DFT results

We ran ωB97X-D3(BJ) on the gas-phase abstraction Pt(CH3)3Cp + Cl → Pt(CH2)(CH3)2Cp + HCl and found that its charge on Pt in the first product from Hirshfeld population analysis is 0.50 e, its length of the newly formed Cl–H bond in the second product is 1.28 angstrom, its Cl–H Mayer bond order in the second product (new bond) is 0.99 and its Hirshfeld atomic charge of Cl in the second reaction product is -0.13 e.